DFT results

[WC] orthorhombic manganese tungstate [Cmmm, no. 65], spin-paired calculation (remark: doubtful: it includes the strain energy of another functional's geometry): energy relative to the FM-initialized state = 564.9 meV per Mn atom
[hybrid DFT (HSE06)] Na5MnO5 [C2/c], no spin (remark: doubtful: it includes the strain energy of another functional's geometry): energy relative to the FM-initialized state = 1856 meV per Mn atom
[TPSS] antiperovskite Mn3ZnC, spin-paired calculation (remark: doubtful: it includes the strain energy of another functional's geometry): energy relative to the FM-initialized state = 286.1 meV per Mn atom
[PBE+U] K3NaMnCl6 [R-3c], spins alternating (0001) planes (remark: doubtful: it includes the strain energy of another functional's geometry): energy relative to the FM-initialized state = 0.37 meV per Mn atom